Computed values

formula & space group & system & theory & remark & result \\
\hline
4H-SiC & - & Mg incorporated on the Si sublattice neighboring Cl incorporated on the C sublattice & HSE06 & - & binding energy E$_{b}$ for $\mathrm{Cl_{C}}$ (q = +3) + $\mathrm{Mg_{Si}}$ (q = -2) ⇌ ($\mathrm{Cl_{C}}$-$\mathrm{Mg_{Si}}$) (q = +1) (> 0 is attractive) 3.81 eV; binding energy E$_{b}$ for $\mathrm{Cl_{C}}$ (q = +2) + $\mathrm{Mg_{Si}}$ (q = -2) ⇌ ($\mathrm{Cl_{C}}$-$\mathrm{Mg_{Si}}$) (q = 0) (> 0 is attractive) 3.16 eV; binding energy E$_{b}$ for $\mathrm{Cl_{C}}$ (q = +1) + $\mathrm{Mg_{Si}}$ (q = -2) ⇌ ($\mathrm{Cl_{C}}$-$\mathrm{Mg_{Si}}$) (q = -1) (> 0 is attractive) 2.55 eV \\
monoclinic Ga$_{2}$Ag$_{2}$SeS$_{3}$ & C2 & neutral S monovacancy, 4c position, (x, y, z) = (0.25, 0.23, 0.29), sulfur-rich environment & r²SCAN & - & formation energy before relaxation 3.65 eV; change in net magnetisation 0.0 μB \\
LiAsSe2 & Cc & As vacancy, in the growth that favours it most & r²SCAN with HSE06 band edges & - & midgap formation energy 0.83 eV \\
ZnSe & - & Co incorporated on the Zn sublattice & r²SCAN with HSE06 band edges & further charges may be stable & zero-phonon line (ZPL) for hole capture at q = -1 2.21 eV; relaxation energy for hole capture in charge state -1 0.21 eV; average vibrational quantum for hole capture by a center of charge -1 21 meV; Huang–Rhys factor (lower bound) for hole capture in the -1 charge state 10.1; classical hole capture barrier (q = -1) 4.69 eV; emission maximum assuming radiative hole capture by a center of charge -1 2.00 eV \\
triclinic C$_{13}$H$_{12}$Br$_{2}$N$_{4}$OPb & P$\bar{1}$ & - & r²SCAN+rVV10 & - & energy cost of exfoliation per unit area (ΔE$_{exf}$) 19.5 meV/Å^2; exfoliation energy 27 meV/atom; exfoliation energy of the unrelaxed monolayer 24.7 meV/Å^2 \\
orthorhombic CaB$_{3}$O$_{6}$H & Pna2$_{1}$ & (100) slab, terminated by O over H, from the bulk band edges & r²SCAN & - & VBM depth below vacuum 7.37 eV \\
orthorhombic Pt$_{3}$Nb$_{2}$ & Immm & (011) slab, terminated by Pt over Nb & r²SCAN & - & vacuum work function 4.86 eV \\
Pd3B & Pnma & dilute Al solute & r²SCAN & it replaces B & solution energy referenced to the solute chemical potential at saturation 0.86 eV; relaxation volume ΔV$_{rel}$ 8.9 Å³ per solute atom \\
β-GaAgO$_{2}$ & - & (010) slab, terminated by O over AgGa & r²SCAN & - & filled surface-state level above E$_{v}$ 0.10 eV; isotropic part of the surface stress tensor (positive for tension) -0.6 N/m \\
triclinic V$_{4}$Bi$_{6}$CaO$_{20}$ & P$\bar{1}$ & F incorporated on the O sublattice, lattice site 2i, frac. coords [0.25, 0.19, 0.76] & r²SCAN with HSE06 band edges & - & trap level E$_{t}$ − E$_{v}$ (0/+) 2.90 eV; trap depth E$_{c}$ − E$_{t}$ (0/+) 1.08 eV \\
monoclinic ZnMgSe$_{2}$ & Cm & Li incorporated on the Zn sublattice, Wyckoff position 2a (0.75, 0, 0.25) & r²SCAN+rVV10 with HSE06 band edges & further charges may be stable & photoluminescence linewidth at room temperature for recombination of a conduction-band electron with the defect in charge state 0 0.38 eV \\
CdSbS2Br & C2/m & (101) surface, ending in S over S and Br, from the bulk band edges & HSE06 & - & electron affinity χ 4.38 eV \\
rhombohedral Al$_{7}$GaO$_{12}$ & R$\bar{3}$ & H interstitial, optimal growth conditions for forming the defect & r²SCAN with HSE06 band edges & further charges may be stable & midgap formation energy 2.04 eV \\
Gd2S3-type Y$_{2}$O$_{3}$ & Pnma & C incorporated on the O sublattice, Wyckoff 4c, x = 0.13, y = 0.25, z = 0.78, in the chemical potential limit that most favors the defect & r²SCAN with HSE06 band edges & further charges may be stable & energy of formation for net charge -2 with the electron chemical potential at the VBM 9.65 eV \\
MgBeS2 & I-42d & (101) surface, ending in half a plane of S over Mg & r²SCAN & - & specific surface energy 0.78 J/m² \\
orthorhombic CrCs$_{2}$O$_{4}$ & Pnma & (100) slab, terminated by Cs over 2 O, O, Cr and O & r²SCAN & - & specific surface energy 0.30 J/m² \\
GaAs & - & Ge incorporated on the Ga sublattice, optimal growth conditions for forming the defect & r²SCAN with HSE06 band edges & further charges may be stable & midgap formation energy 0.36 eV \\
cubic Ba$_{4}$O$_{3}$ & P$\bar{4}$3m & Cl incorporated on the O sublattice & r²SCAN+rVV10 with HSE06 band edges & - & trap level E$_{t}$ − E$_{v}$ (-/0) 0.29 eV; trap depth E$_{c}$ − E$_{t}$ (-/0) 0.17 eV \\
monoclinic SrVO$_{6}$P & P2$_{1}$/c & (001) slab, terminated by O over Sr & r²SCAN & - & specific surface energy 0.71 J/m² \\
Ba(SH)2 & P-3m1 & - & r²SCAN+rVV10 & - & energy cost of exfoliation per unit area (ΔE$_{exf}$) 12.1 meV/Å^2; exfoliation energy 51 meV/atom; depth of the monolayer valence band maximum below the vacuum level 5.52 eV; monolayer electron affinity 1.17 eV \\
polar orthorhombic HfO$_{2}$ & Pca2$_{1}$ & oxygen–hafnium divacancy & HSE06 & - & defect magnetic moment μ in the q = -2 state 0 μB; defect magnetic moment μ in the q = -3 state 1 μB \\
X2-Y$_{2}$SiO$_{5}$ & C2/c & native Y interstitial & HSE06 & further charges may be stable & trap level E$_{t}$ − E$_{v}$ (2+/3+) 5.12 eV; trap depth E$_{c}$ − E$_{t}$ (2+/3+) 1.38 eV; trap level E$_{t}$ − E$_{v}$ (+/2+) 5.22 eV; trap depth E$_{c}$ − E$_{t}$ (+/2+) 1.28 eV \\
Ga$_{2}$O$_{3}$ & - & interstitial S diffusion, β-phase, 2+ charge state & RPA+ on r²SCAN's orbitals & this method missed its lab check & barrier height for migration in the [0 1 0] direction 0.84 eV \\
cubic perovskite ZrPbO$_{3}$ & - & - & r²SCAN & - & minimum Zr–O interatomic distance 2.08 Å; minimum Pb–O interatomic distance 2.94 Å \\
hexagonal BiTi & P6$_{3}$/mmc & (10$\bar{1}$1) slab, terminated by half a layer of Ti over Bi & r²SCAN & - & outward displacement of the outermost Ti atoms relative to the slab centre -2.61 Å \\
tetragonal CdHg$_{2}$MgTe$_{4}$ & I$\bar{4}$2m & Li incorporated on the Mg sublattice, optimal growth conditions for forming the defect & r²SCAN+rVV10 with HSE06 band edges & - & midgap formation energy 0.29 eV \\
CdZn7Se8 & F-43m & Se on Zn's site, site 24g at 0.0 0.25 0.25 & r²SCAN with HSE06 band edges & further charges may be stable & zero-phonon line (ZPL) for electron capture at q = +1 1.64 eV; Franck–Condon relaxation energy on electron trapping by the +1 charge state 0.43 eV; ⟨ħω⟩ (e⁻ capture, initial q = +1) 21 meV; lower bound on the Huang–Rhys factor S for electron capture in charge state +1 20.7; configuration-coordinate crossing-point barrier for electron capture by the +1 charge state 0.86 eV; PL peak position for radiative electron capture by the +1 charge state 1.21 eV \\
triclinic Ti$_{3}$ZrCa$_{4}$Si$_{4}$O$_{20}$ & P$\bar{1}$ & (01$\bar{1}$) slab, terminated by O over O and Ca$_{2}$Si$_{2}$O$_{2}$, from the bulk band edges & r²SCAN & - & electron affinity χ 4.36 eV \\
tetragonal Al$_{2}$AuCuTe$_{4}$ & I$\bar{4}$ & (102) slab, terminated by CuAuAl$_{2}$Te$_{3}$ over Te and, on the other side, terminated by Te over CuAuAl$_{2}$Te$_{3}$ & r²SCAN+rVV10 & - & average surface energy 0.44 J/m²; unoccupied surface-state depth (E$_{c}$ − E$_{ss}$) 0.68 eV; mean tensile surface stress averaged over in-plane directions 0.6 N/m \\
rutile GeO$_{2}$ & - & N incorporated on the O sublattice & HSE06 & the host may rearrange around N_O(+4) & trap level E$_{t}$ − E$_{v}$ (0/4+) 0.39 eV; trap depth E$_{c}$ − E$_{t}$ (0/4+) 3.35 eV \\
cubic In$_{2}$O$_{3}$ & - & oxygen divacancy & r²SCAN & - & trap level E$_{t}$ − E$_{v}$ (2+/4+) 0.72 eV \\
orthorhombic ZnCa$_{2}$O$_{3}$ & Cmc2$_{1}$ & native O interstitial, optimal growth conditions for forming the defect & r²SCAN with HSE06 band edges & - & midgap formation energy 1.79 eV \\